O8 Sc1 Si2 Ta1 (space group #119), +2% uniaxial strain along [001] by r²SCAN -> calculated minimum direct band gap 4.238 eV
Ga3P2N (space group Cc) by GLLB-SC -> effective mass of electrons 0.15 mₑ